Computed values

1. low-density amorphous InGaZnO4 (5.24 g/cm³), O atom (bonded to 2 In and 1 Ga; 3.19 Å from the defect) at interstitial H (charge +1; as a hydroxyl; nearest metals Ga at 2.5 Å, Zn at 2.5 Å, Zn at 2.9 Å, In at 3.1 Å and In at 3.4 Å): HSE06 on r²SCAN geometries (remark: such values missed their lab check; a learned potential made the glass) ¹⁷O quadrupole coupling C_Q (eQV_zz/h) 4.98 MHz
2. amorphous 10:1:1 indium-gallium-zinc oxide, O atom (bonded to 2 In and 2 Zn at 1.89 to 2.23 Å), defect-free, melt-quenched sample 3: r2SCAN (remark: such values missed their lab check; a learned potential made the glass) ¹⁷O quadrupole coupling C_Q (eQV_zz/h) -1.14 MHz, quadrupolar asymmetry 0.81